Computed values

Sb1 Sc2 Se1 in No. 59; r2SCAN meta-GGA; shear modulus 48 GPa; Young's modulus 118 GPa